DFT results

* orthorhombic BaIrIn2 (No. 63): DFT (r2SCAN) quadrupole coupling size (Ir) 414 MHz, highest NQR line (Ir) 209 MHz